Task: estimate the r2SCAN+rVV10 result for BaUO4(123) (space group I4_1/a, no. 88) (remark: perhaps lowered by a distortion).
Answer: surface energy 0.4 J/m²

Q: What does r²SCAN give for the (001) surface of NaHf4Ru3Au2 (space group P4/mmm)?
A: The surface energy is 0.6 J/m².

Task: estimate the r²SCAN result for HfAlB4(0001) (space group P6/mmm, no. 191) (alternative slab cut).
Answer: surface energy 2.1 J/m²

Q: What does r²SCAN give for NaNb2O4(010) (space group Pmm2, no. 25) (alternative slab cut)?
A: The surface energy is 1.0 J/m².

Task: estimate the r²SCAN result for RbYNi4As4(001) (space group P4/nmm, no. 129) (alternate slab termination, spin-restricted).
Answer: surface energy 0.5 J/m²

Q: What does r²SCAN give for HfSi2(010) (space group Cmmm, no. 65)?
A: The surface energy is 1.6 J/m².

Task: estimate the r²SCAN result for AcNiGe2(010) (space group Pmmn, no. 59) (nonmagnetic calculation).
Answer: surface energy 1.0 J/m²

Q: What does r2SCAN+rVV10 give for half-Heusler TiNiSn(110) (nonmagnetic calculation)?
A: The surface energy is 2.3 J/m².

Q: What does r²SCAN give for Nd4HfTi3O14(21-31) (space group R-3m, no. 166)?
A: The surface energy is 1.2 J/m².

Q: What does r2SCAN+rVV10 give for CsC6(0001) (space group R-3m, no. 166) (alternative slab cut)?
A: The surface energy is 0.4 J/m².

Task: estimate the r2SCAN+rVV10 result for the (0001) surface of HgZrTe2 (space group P-3m1).
Answer: surface energy 0.2 J/m²

Q: What does GGA-PBE give for Ba2AgGe2(010) (space group Cmcm, no. 63)?
A: The surface energy is 0.2 J/m².

Task: estimate the GGA-PBE result for α-La(10-11).
Answer: surface energy 0.8 J/m²

Q: What does GGA-PBE give for the (110) surface of Cu2ZrGa (space group Fm-3m)?
A: The surface energy is 1.4 J/m².

Q: What does r²SCAN give for LaIrSi2(111) (space group Cmcm, no. 63)?
A: The surface energy is 1.4 J/m².

Task: estimate the r²SCAN result for FeB-type LaCu(001).
Answer: surface energy 1.0 J/m²